Simulation summary

crystal	functional	remark	electron barrier [eV]	hole barrier [eV]
ML PtSe$_2$ supported on W(111)	r2SCAN+rVV10 with HSE06 band edges	the sheet didn't stay whole; this method failed a lab check: a barrier's change between two contacts, against spectra	1.57	0.173
Li(110) on an AlN(10$\bar{1}$0) substrate	r2SCAN+rVV10 with HSE06 band edges	this method failed a lab check: a barrier's change between two metals on one substrate	2.57	3.08
RhSi(100) on a SrS(100) substrate	r2SCAN+rVV10 with HSE06 band edges	this method failed a lab check: a barrier's change between two metals on one substrate	1.28	2.14
Gd on CdSe(000$\bar{1}$)	r2SCAN with HSE06 band edges	this method failed a lab check: a barrier's change between two contacts on one III–V crystal; this method failed a lab check: a barrier's change between two nitrides or other such compounds on Si or Ge; 4f levels left out	-0.137	1.55
HfC(100) on a ZnO(10$\bar{1}$0) substrate	r2SCAN+rVV10 with HSE06 band edges	this method failed a lab check: a barrier's change between two metals on one substrate	0.0572	2.46
Fm-3m Au(111) on P-3m1 MgBr2(0001)	r2SCAN+rVV10 with HSE06 band edges	this method failed a lab check: a barrier's change between two metals on one substrate	2.21	3.25
Ba on Si(100)	r2SCAN with HSE06 band edges	-	0.0707	1.05
P63/mcm Mn5Ge3(0001) on P-3m1 SnS2(0001)	r2SCAN+rVV10 with HSE06 band edges	this method failed a lab check: a barrier's change between two metals on one substrate	0.912	1.37
Ba on Ge(110)	r2SCAN with HSE06 band edges	-	0.597	0.0554
Au(110) on a BiFeO$_3$(11$\bar{2}$0) substrate	r2SCAN+rVV10 with HSE06 band edges	this method failed a lab check: a barrier's change between two metals on one substrate	1.34	2.04
Ti$_3$Al(10$\bar{1}$0) on a MgO(100) substrate	r2SCAN+rVV10 with HSE06 band edges	this method failed a lab check: a barrier's change between two metals on one substrate	2.06	4.64
P-6m2 MoP(10-11) on Pmc21 AlGaN2(010) [wurtzite (10-10)], fit 2	r2SCAN+rVV10 with HSE06 band edges	this method failed a lab check: a barrier's change between two metals on one substrate	2.06	2.32